Calculated properties

Formula; Case; Functional; Remark; Result
bare Ir(111); "band of the C-H stretch of CH bonded to two C and Ir (the higher in wavenumber of 2 such; 4 modes per cell) at the reacting site after the step RuCp2 → Ru(C5H5)* + C5H5*, 1.0 nm² cell"; r2SCAN+rVV10; "such values missed their lab check in r2SCAN+rVV10; the product may have lower forms"; "intensity-weighted ⟨ν̃_harm⟩ 3174 1/cm; ν_anh (Morse estimate) 3044 1/cm; harmonic wavenumber with deuterium substituted for hydrogen 2348 1/cm"
amorphous In-Ga-Zn-O (In:Ga:Zn = 2:1:3); "O atom (bonded to 2 In, 1 Ga and 1 Zn; to 2 In, 1 Ga and 2 Zn without the defect; 3.39 Å from the defect) at interstitial H (charge -1; as a hydroxyl; nearest metals Zn at 2.4 Å, Zn at 2.5 Å, Ga at 2.5 Å, In at 2.8 Å and Ga at 3.0 Å)"; r2SCAN; "such values missed their lab check; a learned potential made the glass; metals trap two of the electrons, and in HSE06 such forms are almost never as stable as charge +1; includes a lasting rearrangement of the glass"; "NQCC C_Q for ¹⁷O -0.62 MHz; quadrupolar asymmetry 0.81"
amorphous Al2O3 between W(110) electrodes with 6.2 more O per nm²; "W atom (bonded to 1 O at 2.24 Å and 10 W at 2.65 to 3.28 Å; bonded to the added W; in the electrode's outer plane) at W on Al's site (2.4 Å into the amorphous Al2O3 from the electrode's outer plane) in a stack"; r2SCAN ΔSCF; "atoms' shifts narrowly missed their lab check; one small model of the interface; the stack has a lower, rebuilt form; includes a wider rearrangement of the stack"; ΔE_B(W 4f) relative to the same atom in the defect-free system -0.14 eV
the aqueous cleavage of the Si-O bond of SiF-O at a bridgehead of the cage Si(OSiH2O)3SiH (a cluster model of SiO2) by F⁻; 3 further explicit waters, etchant at 1 mol/L, associative path; r2SCAN-D4/SMD//B3LYP-D4; this method missed its lab check; "Gibbs energy change ΔG for forming the prereaction complex from the separated reactants at 25 °C 37.1 kJ/mol; ΔG‡(TS1) vs. separated reactants (Si–F formation, 25 °C) 38.8 kJ/mol; Gibbs free energy of the intermediate (adduct) relative to the separated reactants at 25 °C 6.4 kJ/mol; G_rel(TS2) at 25 °C (Si–O bond rupture, isolated reactants = 0) 45.2 kJ/mol; free energy of the product complex with respect to the isolated reactants at 25 °C -11.0 kJ/mol"
Mg at the coincidence interface of Ru(0001) with N-terminated wurtzite AlN(000-1); one solute atom per 0.76 nm², matched at 4:3 surface cells, rotated by 30°, AlN strained by 0.5% and 0.5%; r2SCAN; "not checked against measurements; an idealized interface, with no sites tried inside the AlN; includes a transfer of charge that parted faces wouldn't have"; ΔE_seg (free surface) for a solute moving from a bulk Ru substitutional site onto the AlN fracture surface, negative if bound -4.42 eV
Mn diffusion along the Σ9 (111)/(-1-15)[1-10] asymmetric tilt grain boundary in fcc Cu; -; RPBE; "the same calculation in r2SCAN missed its lab check; metastable, as the host can rebuild around the defect; may depend on the cell's width"; "migration energy of the Mn interstitial or interstitialcy along [1-10] 0.78 eV; migration energy of the Mn interstitial or interstitialcy along [11-2] 1.71 eV"
zinc-blende ZnSe; carbon substituting for zinc, neutral charge state, defect density 1×10²⁰ cm⁻³; r2SCAN + T-matrix and Boltzmann transport; this method missed its lab check; "κ_lat at room temperature with the defects modeled as pure mass disorder 16.3 W m-1 K-1; phonon thermal conductivity at room temperature with defect-induced force-constant changes but no mass difference 10.6 W m-1 K-1"
diamond (C); platinum at a substitutional site, charge -1, spin 3/2, about Td symmetry, nucleus: C with 4 C at 1.54 to 1.56 Å, 2.96 Å from the atom with the most spin, mean of 12 alike; HSE06; -; "¹³C hyperfine tensor eigenvalue with the smallest absolute value 4.44 MHz; principal ¹³C hyperfine coupling constant of intermediate magnitude 5.30 MHz; largest-magnitude principal value of the ¹³C hyperfine tensor 5.87 MHz; core spin-polarisation contribution to the ¹³C Fermi contact term -0.61 MHz"
bare β-Si3N4(0001); "surface N atom (bonded to 3 Si, and to Si of the adsorbate; 0.1 Å below the adsorbate-free surface's top heavy atom) beside intact adsorbed SiH(NMe2)3, coverage 0.67 per nm²"; r2SCAN ΔSCF on r2SCAN+rVV10 geometries; "its lab check passed, but had no case like this; the surface is metastable, as it has a lower form; at best metastable, as a reacted form is lower"; "N 1s BE (vs. E_vac of the adsorbate-free surface, one-point calibration to experiment) 403.43 eV; E_B(N 1s) − E_B(substrate N 1s) 0.80 eV; initial-state component of the N 1s binding energy shift with respect to the substrate line 0.91 eV; relaxation contribution to the N 1s chemical shift with respect to the substrate peak -0.11 eV"
low-density amorphous InGaZnO4 (4.75 g/cm³); O atom (neighbours Ga at 1.84 Å (which has 4 O), Zn at 1.91 Å (4 O), In at 2.00 Å (5 O)), sample 7, generated by quenching, no defect introduced, smeared by 1 eV, energy axis anchored to the peak position measured for ZnO; r2SCAN with a full core hole; "not checked against measurements; a learned potential made the glass"; "cross section at the 1st of 3 maxima in the O K-edge NEXAFS spectrum 0.85 Mb; O K-edge absorption cross section at the 2nd of 3 peaks 0.89 Mb; O K-edge NEXAFS cross section at the 3rd of 3 maxima 0.81 Mb"
amorphous indium zinc oxide with an atomic In:Zn ratio of 1:2; "O atom (bonded to 1 In and 3 Zn; 3.22 Å from the defect) at an O vacancy holding two H (charge +2; as one H on metal and a hydroxyl; the missing O was bonded to 1 In and 3 Zn; nearest metals Zn at 1.7 Å, In at 1.9 Å, Zn at 2.2 Å, Zn at 2.7 Å and In at 3.3 Å)"; r2SCAN; "such values missed their lab check; a learned potential made the glass"; "NQCC C_Q for ¹⁷O 2.23 MHz; quadrupolar asymmetry 0.51"
SiO2 on InGaZnO4 (both amorphous, model 2); "added C atom (bonded to 3 O at 1.24 to 1.31 Å; 4.7 Å into the amorphous InGaZnO4 from the interface) at C on O's site with added F (charge +5; 4.4 Å into the amorphous InGaZnO4 from the interface) in a stack"; HSE06; "one small model of the interface; includes a wider rearrangement of the stack; an unsure alignment; atoms move off their sites"; IAO partial charge on C in the ground state 0.75 e
dissociation of adsorbed Al(CH2CHCH2)Cl2 into adsorbed AlCl2 and CH2CHCH2 on the Al-terminated NiAl(100) surface; -; rev-vdW-DF2; this method missed its lab check; "forward activation barrier from the adsorbed reactant 0.15 eV; transition-state energy relative to the gas-phase reactant -3.15 eV"
H interstitial in an amorphous In-Ti mixed oxide (In:Ti = 5:1 by moles of metal); site-averaged value; r2SCAN; "a learned potential made the glass; not checked against measurements; the RPA puts such levels lower in energy; single trapped electrons weren't searched, and may be lower in hybrids; some of its traps are shallow in r2SCAN, and may ionise in a larger cell"; "(+/-) charge transition level below the CBM -0.72 eV; position of the +1/-1 charge-state transition below the conduction band bottom, once each charge state has taken any downhill hop -0.73 eV"
shorted metal-ferroelectric-metal structure of Pca2_1 ZrO2(001) with Mo(110) as top and bottom electrodes; thickness 8 cation planes, bcc Mo matched in-plane to the film, ideal abrupt single-domain model, P measured from the cubic fluorite reference, per outermost cation at the top interface 1/2 O taken out and 1/2 F put in, P directed at the top interface; PBEsol on r2SCAN+rVV10 geometries; "not checked against measurements; includes any change in the interface's reconstruction"; energy change from the stoichiometric interface (relative to O2 and F2 at 0 K, uncorrected) 0.24 eV per O replaced
otherwise H-passivated Si(001)-(2×1) surface; gain peak (mostly the Sb-H stretch of SbH2 bonded to Ge) in the infrared difference spectrum (after less before, reacting groups only, field normal to the surface, 20 cm-1 line width) of the step SbH3(g) → SbH2* + H* (at the two atoms of one dimer (bare Ge and bare Ge)), in-plane cell area of 2.4 nm²; r2SCAN+rVV10; "not checked against measurements; the product may have lower forms"; increase in I_IR per cell, reported as one line of the same peak amplitude 10 km/mol